Calculated properties

HSE06@PBE predicts that a neutral vacancy on the S sublattice in Li1 S3 Sb1 [R3c] (supercell of 30 atoms) has a calculated widest gap near the Fermi level of 0.718 eV and a calculated gap between filled and empty levels of 0.718 eV. GGA-PBEsol gives the (010) surface plane of ordered Sn$_{0.5}$Si$_{0.5}$O$_{2}$ [Cmmm] (12.9 Å thick film) an electron affinity of 5.82 eV. SCAN predicts that a sheet of InGaS2 (remark: doubtful) has an ionization potential of 6.79 eV. r²SCAN+rVV10 gives Sb incorporated on the Pt sublattice (next to 2 Se and 4 Te) in ordered PtS$_{0.2}$SeTe$_{0.8}$ [Cm] (dopant: Sb, 20%) (remark: doubtful: it relaxed to a cell whose proportions differ from the given one's by over 8%) a density of states within about 0.4 eV of the Fermi level of 0.280 states/eV per atom. GGA-PBE gives Al2 As1 Ga2 In2 Sb5 [Pm] (remark: doubtful: it includes the strain energy of another functional's geometry) a formation energy of -0.15 eV/atom. DFT-LDA gives C16 Hf9 P2 Si9 [R3m] (pair in the far arrangement) (remark: doubtful: it includes the strain energy of another functional's geometry) an interaction energy of the pair (negative for attraction) of -0.056 eV. DFT-LDA predicts that the (111) surface plane of L12 YIn$_{3}$ (7.9 Å thick film) has a work function of 4.18 eV. MACE-MPA-0 (machine-learned potential) predicts that B8 Sc3 Y1 [P6/mmm] has a bulk modulus of 209 GPa. GGA-PBEsol gives a (010)-oriented film of B1 Fe1 Ni1 (~8 Å thick ({100} of the parent tetragonal lattice)) a work function of 4.05 eV. HSE06@PBE predicts that a neutral vacancy on the O sublattice (site 2 of 5) in As3 H5 O10 [P$\bar{1}$] (supercell of 36 atoms) has a calculated widest gap near the Fermi level of 5.686 eV and a calculated gap between filled and empty levels of 5.686 eV. MACE-MPA-0 (machine-learned potential) predicts that Sn incorporated on the Ti sublattice (next to 2 C and 4 N) in C1 N4 Ti5 [I4/m] (sublattice concentration 1/15) has a substitution energy of 6.14 eV. DFT-LDA gives a nanosheet of ordered In$_{0.5}$Ga$_{0.5}$Se$_{0.5}$Te$_{0.5}$ [P3m1] (2-layer-thick film) a calculated smallest direct gap of 0.404 eV. rVV10 predicts that C substituting for N (site 1 of 2) in BN [P-6m2] (5.56% C) has a net spin moment of the cell of 1 μB and a largest spin moment on one atom of 0.209 μB. PET-OMAD-S (machine-learned potential) predicts that the (100) surface of IrSbS [Pmn21] (5.8 Å film) has a surface energy of 1.43 J/m2. GGA-PBEsol predicts that a neutral vacancy on the Sb sublattice (site 5 of 6) in Al1 Ga5 Sb6 [P3m1] (relative to the pure elements, supercell of 36 atoms) has a formation energy of 2.82 eV. GGA-PBE gives the (001) surface of Mo4GaS8 [F-43m] (4.9 Å film) an electron affinity of 4.82 eV.